DFT results

crystal & space group & method & Pugh ratio (K/G) & longitudinal speed of sound [km/s] & transverse acoustic velocity [km/s] & average speed of sound [km/s] & Debye temperature T$_{D}$ [K] & minimum lattice contribution to the thermal conductivity [W/m·K] \\
\hline
Y2MnSnO6 & R3 & r²SCAN+U & 2.37 & 6.18 & 3.21 & 3.59 & 454 & 1.3 \\